First-principles data

At the r2SCAN level, Ca2S5O (space group C2, #5) shows an electron band mass of 0.98 m_e.